Computed values

| formula | system | functional | remark | result |
|---|---|---|---|---|
| pair of neutral Zn and Ba atoms in vacuum | lowest state found, E_int/V_nn, with V_nn the nuclear repulsion energy | scalar-relativistic r²SCAN | not checked against measurements | screening function (2.2 Å apart) 0.000198; screening function (2.4 Å apart) 0.000113; screening function (2.6 Å apart) 6.19e-05; screening function (2.8 Å apart) 2.23e-05; screening function (3 Å apart) 2.41e-06; screening function (3.25 Å apart) -3.41e-06 |
| oxygen interstitial in melt-quenched amorphous InGaZnO4 (270 K/ps) | site whose relaxed q = 0 state is a peroxy group, bonds in Å: first O to Ga 1.95 and Zn 2.02, second O to Zn 1.95 and In 2.15 | hybrid DFT (HSE06) | a learned potential made the glass; not checked against measurements, and a related check on crystals missed; one site in one model | transition level above valence band (0/-2) 1.54 eV |